When Ga2RuV5 [No. 115] is calculated with GGA-PBEsol, the bulk modulus B_0 is 207 GPa.
We ran r²SCAN on InSnSb [P63mc] (+2.4% uniaxial strain along [0001]) (remark: without LO-TO splitting) and found that its highest optical phonon frequency at Γ is 136 cm⁻¹.
When SnAu2 [No. 140] is calculated with HSE, the computed electronic band gap is 0.0 eV.
When InZnTiHf [No. 99] is calculated with GGA-PBEsol (remark: without LO-TO splitting), the highest optical phonon frequency at Γ is 229 cm⁻¹.
When Ta2Ca3O8 [No. 166] is calculated with SevenNet-0 (machine-learned potential), the heat of formation is -3.0 eV per atom.
When Y2InSbO7 [Ama2] is calculated with MACE-MPA-0 (machine-learned potential), the wavenumber of the lowest-lying optical phonon at the Brillouin zone centre (negative if imaginary) is 85.19 cm⁻¹.
When SrLa3Zn2 [P4/mmm] is calculated with WC (remark: doubtful: it includes the strain energy of another functional's geometry), the heat of formation is -0.1 eV per atom.
When InAl2P2As [I-4m2] (-2.4% uniaxial strain along [110]) is calculated with r²SCAN, the cell parameter a is 3.981 Å, the lattice parameter c is 17.21 Å, the mass density is 3.723 g/cm^3, the mean nearest-neighbour distance is 2.419 Å, the distance from aluminum to the closest atom in its first coordination shell is 2.382 Å and the longest center-to-vertex distance in the Al coordination polyhedron is 2.450 Å.
When Be3Hg2ZnTe6 [P3m1] is calculated with rev-vdW-DF2+U (remark: doubtful: the gap is so narrow that the bands may be inverted), the electron effective mass is 0.06 m_e.
When half-Heusler PtTiGe is calculated with vdW-DF-cx, the computed electronic band gap is 0.9 eV.
When Zr2Hf3S6Se4 [No. 156] is calculated with r2SCAN+D3(BJ), the hole conductivity effective mass (directional harmonic mean) is 0.284 m_e.
When Ir3Ni5Ta4 [No. 12] is calculated with MACE-MPA-0 (machine-learned potential), the G_VRH is 105.3 GPa, the Hill Young's modulus E_H is 277.6 GPa, the largest normal-mode wavenumber at the simulation cell's Brillouin-zone center is 220.8 cm⁻¹, the mixing enthalpy with respect to Cmmm TaIr2 and Cmmm TaNi2 is 7.800 meV per atom, the Poisson's ratio (Voigt–Reuss–Hill average) is 0.318 and the v_L (polycrystal) is 5.018 km s⁻¹.
When GeSn4C [No. 8] (under 4.5 GPa) is calculated with HSE (remark: without LO-TO splitting), the highest optical phonon frequency at Γ is 655 cm⁻¹.
When AlIn3As2Sb2 [No. 156] (uniaxial [0001] strain of -1%) is calculated with r²SCAN (remark: without LO-TO splitting), the highest optical phonon frequency at Γ is 341 cm⁻¹.
When ZrGa7 [Fm-3m] is calculated with HSE, the heat of formation is -0.2 eV per atom.
We ran HSE on Zn7Se3Te4 [R3m] and found that its average volume per atom is 26 Å3/atom.
When Cd2Zn2SSe2Te [No. 8] is calculated with GGA-PBEsol, the heat of formation is -0.6 eV per atom.
When Sn3Si11 [R3m] (on the lattice of Ge3Si11) is calculated with HSE (remark: doubtful), the computed electronic band gap is 0.2 eV.
We ran GFN1-xTB (tight binding) on SnSiGe2 [No. 25] (-2.4% [100] uniaxial strain, lateral dimensions fixed) and found that its energy difference ΔE with respect to the unstrained lattice is 5.125 meV per atom and its stress along the uniaxial loading direction (positive for tension) is -2.721 GPa.
We ran GGA-PBEsol on rocksaline MoMgN2 (sheared by +2.25% between the [0001] and [11-20] axes) and found that its wavenumber of the lowest-lying optical phonon at the Brillouin zone centre (negative if imaginary) is 121.5 cm⁻¹, its average electronic part of the relative permittivity is 11.46 and its directionally averaged long-wavelength refractive index is 3.386.
When Hg3AsClI2 [No. 6] is calculated with r²SCAN, the mass density is 6.818 g/cm^3, the mean nearest-neighbour distance is 2.649 Å, the cell parameter a is 6.895 Å, the b-axis length is 4.666 Å, the lattice parameter c is 7.418 Å and the β angle of the conventional unit cell is 99.63 deg.
We ran MS2 on MgBaAs2 [No. 187] and found that its computed electronic band gap is 0.0 eV.
We ran r²SCAN on MoTi3 [No. 71] and found that its wavenumber of the lowest-lying optical phonon at the Brillouin zone centre (negative if imaginary) is 90.36 cm⁻¹.
When HgCaSe2 [No. 166] is calculated with DD-PBE0, the computed electronic band gap is 1.0 eV.
We ran r²SCAN on Fe2CaO3 [No. 71] and found that its near-Fermi-level density of states (DOS, window half-width ≈ 0.4 eV) is 0.284 states/eV per atom, its spin polarization near the Fermi level is -99.99 %, its largest normal-mode wavenumber at the simulation cell's Brillouin-zone center is 511.1 cm⁻¹ and its highest spin magnetic moment among all atomic sites is 3.544 Bohr magnetons.
We ran GGA-PBEsol on NiTiHf2 [No. 99] and found that its directionally averaged resistivity–mean free path product is 11.17 10⁻¹⁶ Ω m², its basal-plane ρλ is 11.16 10⁻¹⁶ Ω m², its c-axis resistivity–mean free path product is 11.20 10⁻¹⁶ Ω m², its Poisson's ratio (Voigt–Reuss–Hill average) is 0.320, its v_L (polycrystal) is 4.276 km s⁻¹ and its transverse sound velocity v_t of the polycrystalline aggregate is 2.198 km s⁻¹.
When Ba5Ga [P4/mmm] is calculated with r²SCAN, the heat of formation is -0.1 eV per atom.
When CdFrCl3 [No. 221] (sheared by +1.5% between the [110] and [001] axes) is calculated with PBEsol+D3(BJ)+SOC, the energy difference ΔE with respect to the unstrained lattice is 0.301 meV per atom and the shear stress σ_s is 0.233 GPa.
As measured, ZnTe (zincblende, F-43m) has a static permittivity of 10.4. We ran GGA-PBEsol on ZnTe [No. 186] (remark: doubtful) and found that its static dielectric constant ε_0 is 11.
We ran r²SCAN on BaSrAg4 [Immm] (remark: without LO-TO splitting) and found that its highest optical phonon frequency at Γ is 140 cm⁻¹.
We ran rVV10 on Pt2SnSe6 [No. 164] (under 8 GPa) and found that its average volume per atom is 21 Å3/atom.
When La2SeSAt2 [No. 8] is calculated with LDA (remark: doubtful: it includes the strain energy of another functional's geometry), the mixing enthalpy with respect to R-3m LaSAt and R-3m LaSeAt is 11.51 meV per atom.